Calculated properties

With r2SCAN+rVV10, we obtain for Rb2HgZn2Br6 (rubidium mercury zinc bromide) [P-1, no. 2] an average volume per atom of 34.1 Å3/atom.